With PBE, we obtain for orthorhombic MoSb2 [Pnnm, #58] a density of 7.847 g/cm^3, a mean nearest-neighbor separation of 2.716 Å, a lattice constant a of 6.323 Å, a cell length b of 6.999 Å, a unit-cell parameter c of 3.247 Å and an average Mo-site bond length (6 nearest neighbors) of 2.738 Å. With PBE, we obtain for CrFePd2P2 [P-62m] a density of 7.674 g/cm^3, a mean nearest-neighbor separation of 2.392 Å, a lattice constant a of 6.322 Å, a unit-cell parameter c of 7.177 Å and an average Pd-site bond length (12 nearest neighbors) of 2.706 Å. With PBE, we obtain for tetragonal AgSbZr2O6 [P4/mmm, #123] a density of 6.042 g/cm^3, a mean nearest-neighbor separation of 2.219 Å, a lattice constant a of 4.092 Å, a unit-cell parameter c of 8.338 Å and an average Ag-site bond length (20 nearest neighbors) of 3.268 Å. With LDA, we obtain for CuAu-type NiPt (remark: doubtful) a density of 16.85 g/cm^3.